the reaction NiCp(NO)* → Ni(cyclo[CCHCHCHCH])(NO)* + H* on Ni-terminated δ-Ni2Si(100) (axes b < a < c) precovered with 4.8 I per nm² (1.05 nm² cell) was studied in r2SCAN+rVV10//rev-vdW-DF2 (remark: the same calculation in rev-vdW-DF2 missed its lab check on clean surfaces' barriers), where its forward barrier E_a,fwd, referenced to the adsorbed reactant equals 1.40 eV and its transition-state energy referenced to the vapour-phase reactant equals -0.39 eV.
the reaction Al(CH3CH(CH2)CH3)(acac)* → Al(CH3CH(CH2)CH3)* + acac* on Al-terminated NiAl(100) (acac: acetylacetonate) was studied in RPBE//rev-vdW-DF2, where its forward barrier E_a,fwd, referenced to the adsorbed reactant equals 0.73 eV.
Within rev-vdW-DF2, the reaction CHOH* → COH* + H* on Al/Cu-terminated θ-CuAl2(101) (remark: this method missed its lab check) is found to have a forward barrier E_a,fwd, referenced to the adsorbed reactant of 1.23 eV.
Within RPBE//rev-vdW-DF2, the elementary step NHN* + * → N2* + H* on Ir(100) is found to have a forward barrier E_a,fwd, referenced to the adsorbed reactant of 0.98 eV.
Within r2SCAN+rVV10//rev-vdW-DF2, SiH4* → SiH3* + H* on the Si-terminated CoSi2(111) surface with 0.7 iPr-DAD/nm² preadsorbed (1.49 nm² cell, iPr-dad: 1,4-diisopropyl-1,4-diazabutadiene) (remark: the same calculation in rev-vdW-DF2 missed its lab check on clean surfaces' barriers; DFT didn't follow the whole path) is found to have a forward barrier E_a,fwd, referenced to the adsorbed reactant of 0.38 eV, an E_a,rev (from separately adsorbed products) of 1.77 eV and a transition-state energy referenced to the vapour-phase reactant of 0.12 eV.
the reaction CHCCH* → CHC* + CH* on Ni/Si-terminated NiSi(111) precovered with 13.0 O per nm² (1.16 nm² cell) was studied in rev-vdW-DF2 (remark: this method missed its lab check on clean surfaces' barriers; the surface itself rearranges; the layer rearranges into a lower form than its reference; the layer has a lower arrangement that the search missed; the barrier may be too high, as the path starts above the reactants' lowest state; counts from the reactant's rearranged layer; the top may be too high, as its layer is in a higher form than the reactant's; may include a further rebuilding of the surface), where its forward barrier E_a,fwd, referenced to the adsorbed reactant equals 2.35 eV.
CHCHCCHCHCHCO* → CHCHCHCCHCH* + CO* on Rh(100) was studied in RPBE//rev-vdW-DF2, where its forward barrier E_a,fwd, referenced to the adsorbed reactant equals 0.65 eV.
Within r2SCAN+rVV10//rev-vdW-DF2, cleavage of SiH3Cl* into SiH3* + Cl* on a Mo3Si(110) slab terminated by Si and pre-covered by 3.7 N(CH3)2 per nm² (A = 1.35 nm²) (remark: the same calculation in rev-vdW-DF2 missed its lab check on clean surfaces' barriers; an adsorbed state may be short-lived; the layer rearranges into a higher form than its reference, and a lower one may exist; the search may have missed a lower arrangement of the layer) is found to have a forward barrier E_a,fwd, referenced to the adsorbed reactant of 0.43 eV.
the reaction Al(N(CH3)2)2I* → Al(N(CH3)2)2* + I* on Al-terminated D023-ZrAl3(110) was studied in optB88-vdW//rev-vdW-DF2 (remark: the same calculation in rev-vdW-DF2 missed its lab check), where its forward barrier E_a,fwd, referenced to the adsorbed reactant equals 0.35 eV and its transition-state energy referenced to the vapour-phase reactant equals -2.76 eV.
the reaction MoOCl4* → MoOCl3* + Cl* on Mo(321) precovered with 5.4 Si per nm² (1.11 nm² cell) was studied in r2SCAN+rVV10//rev-vdW-DF2 (remark: the same calculation in rev-vdW-DF2 missed its lab check on clean surfaces' barriers; it may split as it lands; further bonds break past the saddle), where its forward barrier E_a,fwd, referenced to the adsorbed reactant equals 0.15 eV.
Within RPBE//rev-vdW-DF2, the step SiH2CH3* → CH3* + SiH2* on the (131) surface of C54-TiSi2 (a < b < c) with Si/Ti termination (remark: the saddle has no imaginary mode on a rigid slab) is found to have a forward barrier E_a,fwd, referenced to the adsorbed reactant of 0.60 eV.
the reaction SiHC(CH3)(NCH3)2* → Me-amd* + SiH* on Ni(111) (Me-amd: N,N'-dimethylacetamidinate) was studied in optB88-vdW//rev-vdW-DF2 (remark: the same calculation in rev-vdW-DF2 missed its lab check), where its forward barrier E_a,fwd, referenced to the adsorbed reactant equals 0.02 eV.
Within optB88-vdW//rev-vdW-DF2, the reaction CH* → C* + H* on Si-terminated tetragonal WSi2(112) precovered with 12.1 O per nm² (A = 1.24 nm²) (remark: the same calculation in rev-vdW-DF2 missed its lab check on clean surfaces' barriers; the surface itself rearranges; the layer rearranges into a higher form than its reference, and a lower one may exist; may include a further rebuilding of the surface) is found to have a forward barrier E_a,fwd, referenced to the adsorbed reactant of 0.94 eV, an E_a,rev (from separately adsorbed products) of 0.23 eV and a ΔE_TS relative to the clean surface (gas-phase reference for both) of -0.23 eV.
the loss of one O atom from adsorbed RuOF4 to the Ru(0001) surface, leaving RuF4* and O*, at a CH3 precoverage of 5.9 per nm² (A = 1.02 nm²) was studied in RPBE//rev-vdW-DF2, where its forward barrier E_a,fwd, referenced to the adsorbed reactant equals 0.16 eV and its ΔE_TS relative to the clean surface (gas-phase reference for both) equals 0.79 eV.
the reaction Al(C2H5)3* → Al(C2H5)2* + C2H5* on Al/Sc-terminated Al3Sc(111) precovered with 6.9 Cl per nm² (1.16 nm² cell) was studied in rev-vdW-DF2 (remark: this method missed its lab check on clean surfaces' barriers; the layer rearranges into a higher form than its reference, and a lower one may exist), where its forward barrier E_a,fwd, referenced to the adsorbed reactant equals 0.38 eV.
the reaction Cu(P(CH3)3)(Cp)* → Cu(Cp)* + P(CH3)3* on Cu(111) was studied in RPBE//rev-vdW-DF2 (remark: the reactant is unbound in this method, so this means little), where its forward barrier E_a,fwd, referenced to the adsorbed reactant equals 0.52 eV.
the reaction MoBr4* → MoBr3* + Br* on Si-terminated hexagonal MoSi2(10-11) was studied in RPBE//rev-vdW-DF2 (remark: the surface itself rearranges; it probably has a faster way to split), where its forward barrier E_a,fwd, referenced to the adsorbed reactant equals 0.10 eV and its transition-state energy referenced to the vapour-phase reactant equals -1.21 eV.
the elementary step AlH(CH3)2* → Al(CH3)2* + H* on the Al termination of RuAl(100) at 5.6 nm⁻² Cl precoverage (A = 1.07 nm²) was studied in r2SCAN+rVV10//rev-vdW-DF2 (remark: the same calculation in rev-vdW-DF2 missed its lab check on clean surfaces' barriers; the barrier may be too high, as the path starts above the reactants' lowest state; the search may have missed a lower arrangement of the layer), where its forward barrier E_a,fwd, referenced to the adsorbed reactant equals 1.08 eV, its E_a,rev (from separately adsorbed products) equals 1.24 eV, its transition-state energy referenced to the vapour-phase reactant equals -1.68 eV and its ΔE_TS relative to the clean surface (gas-phase reference for both) equals -0.73 eV.
Within RPBE//rev-vdW-DF2, SiBr(CH3)3* → SiBr(CH3)2* + CH3* on W(110) (remark: only an estimate, as no saddle converged; further bonds break past the saddle; the top lies below the separated reactants or products) is found to have a forward barrier E_a,fwd, referenced to the adsorbed reactant of 0.88 eV and a transition-state energy referenced to the vapour-phase reactant of 0.98 eV.
C2H6* dissociation to 2 CH3* on Pt(111) was studied in rev-vdW-DF2 (remark: this method missed its lab check), where its forward barrier E_a,fwd, referenced to the adsorbed reactant equals 2.26 eV and its transition-state energy referenced to the vapour-phase reactant equals 1.97 eV.
Within rev-vdW-DF2, the reaction H2* → 2 H* on Si-terminated NiSi2(111) precovered with 9.5 Cl per nm² (1.15 nm² cell) (remark: this method missed its lab check on clean surfaces' barriers; the surface itself rearranges; DFT didn't follow the whole path) is found to have a forward barrier E_a,fwd, referenced to the adsorbed reactant of 0.99 eV, an E_a,rev (from separately adsorbed products) of 1.10 eV, a transition-state energy referenced to the vapour-phase reactant of 0.93 eV and a ΔE_TS relative to the clean surface (gas-phase reference for both) of 0.18 eV.
Within rev-vdW-DF2, SiF2I2* → SiFI2* + F* on Si-terminated HfSi(210) (b < c < a) (remark: this method missed its lab check; an adsorbate has partly split; it probably has a faster way to split) is found to have a forward barrier E_a,fwd, referenced to the adsorbed reactant of 0.89 eV.
Within optB88-vdW//rev-vdW-DF2, NO(ads) → N(ads) + O(ads) on mixed Hf/N-terminated HfN(100) (remark: the same calculation in rev-vdW-DF2 missed its lab check; the path may rise further; only an estimate, as no saddle converged) is found to have a forward barrier E_a,fwd, referenced to the adsorbed reactant of 0.25 eV.